Simulation summary

With PBEsol + Boltzmann transport with electron-phonon scattering, we obtain for Li1 Pd1 (#187) (remark: the same calculation in r2SCAN missed its lab check on Hall coefficients for a constant mean free path; so anisotropic that a polycrystal's value can lie far from the mean) an ordinary weak-field Hall coefficient at 295 K (negative if electron-like) (field along a) of -1.48 ×10⁻¹⁰ m³/C, an ordinary weak-field Hall coefficient at 295 K (negative if electron-like) (field along c) of -0.318 ×10⁻¹⁰ m³/C, an ordinary weak-field Hall coefficient at 295 K (negative if electron-like) (averaged over directions) of -1.10 ×10⁻¹⁰ m³/C and a phonon-limited Hall mobility at 295 K (from the means over directions) of 31 cm²/(V s). Calculations on the aqueous cleavage of the Hf-O bond of Hf(OH)3-OHf(OH)3 (a cluster model of HfO2) by oxalic acid (microsolvated by 3 extra waters, 1 mol/L etchant, metal binds the entering ligand first) with ωB97M-V/SMD//B3LYP-D4 (remark: this method missed its lab check; rough, as its top isn't a saddle; the metal has fewer neighbors than in many solids, so may react far more easily than its film; the metal may hold too few waters; ωB97M-V's barriers on metals are below measured ones; forms with a further bridge, which can be much lower, were left out) yield a gas-phase electronic part of the Gibbs energy barrier at 25 °C of -3.3 kJ/mol, a continuum solvation part of the Gibbs energy barrier at 25 °C of 79.1 kJ/mol, a zero-point part of the Gibbs energy barrier at 25 °C of -5.4 kJ/mol, a thermal enthalpy part of the Gibbs energy barrier at 25 °C of -1.0 kJ/mol and an entropic (-TΔS) part of the Gibbs energy barrier at 25 °C of 1.4 kJ/mol. With optB88-vdW//r²SCAN+rVV10, we obtain for the reaction Ru(EtCp)2 → C14H17Ru* + H* (by C-H scission; Ru(EtCp)2 = bis(ethylcyclopentadienyl)ruthenium) at a full inhibitor layer of hexamethyldisilazane (bound by SiMe3(NHSiMe3) → Si2C6H18N* + ½ H2; 1.9 per nm²), less one molecule per cell, on clean Ru(0001) (1.57 nm² surface unit cell) (remark: not checked against measurements; a higher saddle may lie on the way; other bonds change too) a transition-state energy (relative to the separated reactants) of -0.91 eV and a shift of the transition-state energy by the inhibitor (inhibited less uninhibited surface, each at its best site) of 0.76 eV. Calculations on a Zn atom (neighbours O at 1.93, 2.01 and 2.02 Å; H at 1.68 and 1.99 Å; nearest metal Zn at 2.65 Å; 1.68 Å from the defect) at an O vacancy holding two H (charge +1; as two H on metals; the missing O was bonded to 1 In and 3 Zn; nearest metals Zn at 1.8 Å, Zn at 1.9 Å, Zn at 2.1 Å, In at 2.6 Å and Ga at 3.2 Å) in a-In–Ga–Zn–O with cation ratio In:Ga:Zn = 1:1:4 with LAK on r²SCAN geometries (remark: a learned potential made the glass; this form is never the stable one in HSE06) yield a net s spin on the atom (in its PAW sphere) of 0.000 electrons, a net p spin on the atom (in its PAW sphere) of 0.010 electrons and a net d spin on the atom (in its PAW sphere) of 0.047 electrons. Calculations on an O atom (bonded to 2 In, 1 Ga and 1 Zn at 1.87 to 2.43 Å) in a-In–Ga–Zn–O with cation ratio In:Ga:Zn = 5:1:3 (undefected host, quenched structure no. 2) with r²SCAN with semicore states (remark: such values missed their lab check; a learned potential made the glass) yield a quadrupole coupling C_Q of ¹⁷O of 1.92 MHz. Calculations on TiN-capped RuSi(110) in the CsCl structure, thin cap generated by melt-quench (44 atoms/nm² layer, averaged over 2 samples, 96 Å² surface cell) with r2SCAN meta-GGA (remark: a learned potential made the layer) yield a mean Ru-Ti bond length between added atoms and the substrate of 2.93 Å, a mean Si-N bond length between added atoms and the substrate of 1.90 Å and a mean Si-Ti bond length between added atoms and the substrate of 2.79 Å. Calculations on an extra La atom in amorphous SiO2 (charge +2, mean over cells' lowest sites) with r2SCAN meta-GGA (remark: this method missed its lab check; a learned potential made the glass; charge or spin leaves the guest in some cells) yield a distance from La to its nearest atom of 2.23 Å. With r2SCAN meta-GGA, we obtain for an In atom (bonded to 5 O; 3.51 Å from the defect) at an O vacancy holding two H (charge +2; as one H on metal and a hydroxyl; the missing O was bonded to 2 In, 1 Ga and 1 Zn; nearest metals Ga at 1.9 Å, Zn at 2.4 Å, In at 2.7 Å, In at 3.0 Å and In at 3.7 Å) in a-In–Ga–Zn–O with cation ratio In:Ga:Zn = 3:2:1 (remark: not checked against measurements; a learned potential made the glass; without the cell's charged background, about 0.2 eV higher per unit of positive charge; with the core hole its sign may differ) an initial-state In 1s binding-energy shift (relative to its element's mean in the defect-free film) of 0.20 eV and an initial-state In 1s binding-energy shift (relative to the same atom without the defect) of 0.09 eV.